DFT results

## Co2PtNi2Al5 (P4mm, tetragonal), neutral Pt_{Al} (next to 5 Al, 4 Ni and 4 Pt), 40-atom cell
PBEsol results
density of states within about 0.4 eV of the Fermi level: 0.490 states/eV per atom

## SrPt2In2 (P21/m, monoclinic)
HISS+SOC results
calculated band gap: 0.00 eV

## TaMnGe (P-62m, hexagonal)
PBEsol results
magnetic moment: 0.22 μB per atom

## BaAuO2 (P63/mmc), (11-20) surface, 4.2 Å film
MACE-MPA-0 (machine-learned potential) results
surface energy: 0.33 J/m²

## Zr2CoGa (P21/m), (100) surface, 10.2 Å film
r2SCAN results
density of states within about 0.2 eV of the Fermi level: 0.569 states/eV per atom

## MgCu2Zn10 (P-1), Pt substituting for Cu (site 2 of 2), 1 in 4
BEEF-vdW results
density of states within about 0.4 eV of the Fermi level: 0.273 states/eV per atom

## BaHgSnS4 (Ama2, orthorhombic), neutral Hg_{i}, 28-atom cell, from the pure elements
r2SCAN results
remark: doubtful: the cells may differ in a second way, such as a distortion that only some of them made, so their differences needn't come from the stated change
formation energy: 0.54 eV

## Ra2CuPoO6 (Fm-3m), neutral Po-on-Cu antisite, 40-atom cell, from the pure elements
mBEEF results
remark: doubtful: it includes the strain energy of another functional's geometry
formation energy: -3.03 eV

## NbVInC (P-3m1, trigonal), Ga_{In}, 25% Ga
OFR2 results
density of states within about 0.4 eV of the Fermi level: 0.567 states/eV per atom

## Hf2S (P63/mmc, hexagonal), I_{S}, 1 in 8
HSE06 results
density of states within about 0.4 eV of the Fermi level: 0.385 states/eV per atom

## ordered Ga2.5Al0.5N2P (R3, rhombohedral), neutral Al_{Ga} (next to 4 N), 24-atom cell
r2SCAN results
mean outward shift of the defect site's first shell of neighbours: -0.056 Å
largest shift of a host atom: 0.063 Å

## BaCaZn (I4mm), (110) surface, 13.6 Å film
vdW-DF3-opt2 results
density of states within about 0.2 eV of the Fermi level: 1.031 states/eV per atom